compound	method	energy from the start [eV]
Si: silicon with 3 H added, structure cc6f25	PBEsol	-0.09